Formula; Symmetry; System; Functional; Remark; Substitution energy [eV]
Ti4MoC4N; R-3m, rhombohedral; S at the N position, 1 out of 4; r²SCAN; -; 2.43
La4Ge2As; I-42d, tetragonal; Si at the As position, 1 out of 4; SevenNet-l3i5 (machine-learned potential); -; 1.78
Ag2Cu3Al8; Cmmm; Pt substituting for Ag, 1 in 4; GGA-PBEsol; -; -2.67
Ti3Ag2; I4/mmm; Pb substituting for Ag, 1 in 18; r²SCAN+SOC; doubtful: it includes the strain energy of another functional's geometry; -0.05
MgRhCo2C; Pmmm; Li substituting for Mg, 1 in 6; GGA-PBEsol; -; 0.79
Co3PdNi4; Pmm2, orthorhombic; Au at the Co position (next to 6 Co, 2 Ni and 4 Pd), 1 out of 12; GGA-PBEsol; -; 0.48
Ag3NO3Se; R3c, rhombohedral; Be at the N position, 1 out of 4; HSE06; doubtful: it includes the strain energy of another functional's geometry; 0.75
Hf4N5; I4/m; C substituting for N (4-fold site), 1 in 20; PET-OMat-S (machine-learned potential); -; 2.49
AlB2-type VB2; P6/mmm; W substituting for V, 1 in 8; r²SCAN+SOC; -; 2.03
CaNiCN; P4/nmm, tetragonal; B at the N position, 1 out of 8; GGA-PBEsol; -; 3.38
Fe3Al2Si3; P-1; Ta substituting for Al (13-fold site), 1 in 8; LDA; doubtful: it includes the strain energy of another functional's geometry; 1.64
B2 YIn; Pm-3m, cubic; Zr at the Y position, 1 out of 16; r²SCAN+D3(BJ)-ATM+SOC; -; 0.98
NbRh2Al3; P4/mmm, tetragonal; Hg at the Al position (8-fold site), 1 out of 12; GGA-PBEsol; -; 2.86
Mg2NiO4; Imma, orthorhombic; Co at the Ni position, 1 out of 8; r²SCAN; -; -0.39
CaNbPd6; P4/mmm, tetragonal; La at the Ca position, 1 out of 4; BEEF-vdW; doubtful; -0.85
PtSi3P2; P1, triclinic; Sb at the Si position (site 3 of 6), 1 out of 24; MACE-MPA-0 (machine-learned potential); -; 1.11
LuAlB2O6; R-3, rhombohedral; Sn at the Al position, 1 out of 4; r²SCAN+D3(BJ); doubtful: it includes the strain energy of another functional's geometry; 6.62
Ag4CuIn; P4/mmm, tetragonal; Pd at the Ag position (13-fold site), 1 out of 16; SevenNet-l3i5 (machine-learned potential); -; -0.39
Bi2S2Se; -; Br at the Se position in a sheet, 1 out of 7; LDA; doubtful: it includes the strain energy of another functional's geometry; -0.27
TiMo3C2N2; P3m1, trigonal; P at the C position (next to 3 Mo and 3 Ti), 1 out of 8; GGA-PBEsol; -; 0.10
delafossite LaCuO2; R-3m, rhombohedral; Ge at the Cu position, 1 out of 8; GGA-PBEsol; -; 0.27
In3AsSb2; P-4m2; Sn substituting for In (site 3 of 4), 1 in 12; PET-OMat-S (machine-learned potential); -; 0.44
BSi2P; I-42d, tetragonal; Sb at the P position, 1 out of 16; GGA-PBEsol; -; 1.84
Hf2Sn2S5Se3; P3m1; Al substituting for Sn (next to 3 S and 3 Se), 1 in 6; HSE06+D3(BJ); doubtful: it includes the strain energy of another functional's geometry; -0.47